r2SCAN+rVV10 fit to orders, Monte Carlo gives CrTeI (Pmmn, orthorhombic) a Curie point from a fit to magnetic orderings of 252 K.

DFT (r2SCAN) predicts that BaSrY₂S₅ (P2₁/m, monoclinic) has a ρ of 3.95 g/cm3, a decomposition energy ΔE_d (compound minus competing phases) of 25 meV atom⁻¹ and an E_coh per atom of 5.44 eV/atom.

DFT (r2SCAN) predicts that MgNiAl₄ (I4/mcm, tetragonal) (no spin) has a ΔH_f of -0.16 eV/atom.

DFT (r2SCAN) predicts that LiMgMn₂Ge₂ (P4mm, tetragonal) has a ρ of 4.62 g/cm3, a decomposition energy ΔE_d (compound minus competing phases) of 27 meV atom⁻¹, an E_coh per atom of 3.19 eV/atom and a Fermi-level density of states of 0.36 per eV per atom.

DFT (r2SCAN) predicts that Hf₆Zr₂C (Pmn2₁, orthorhombic) (no spin) has a mean atomic volume of 20.8 Å^3/atom.

r2SCAN+rVV10 gives HgNiSe₂ (P3̄m1, trigonal) a ΔH_f of -0.21 eV/atom.

r2SCAN+U+rVV10 predicts that YTiAsO6 (P312) has a net magnetic moment μ of 0.00 μ_B/atom.

hybrid DFT (HSE06) gives K₂NaAlH₆ (Fm3̄m, cubic) a theoretical smallest direct band-gap energy E_g,dir of 3.93 eV.

r2SCAN+U predicts that MgV₃O₇ (Pnma, orthorhombic) has a modulus of rigidity of 40 GPa and an elastic modulus of 104 GPa.

r2SCAN+rVV10 gives Y₃AlSb₄ (Pmn2₁, orthorhombic) a mean atomic volume of 29.6 Å^3/atom.

DFT (r2SCAN) gives Y₂Pt₃Si (P1̄, triclinic) a ΔH_f of -1.28 eV/atom.

hybrid DFT (HSE06) gives TaNbO5 (Pmc21) a theoretical smallest direct band-gap energy E_g,dir of 3.39 eV.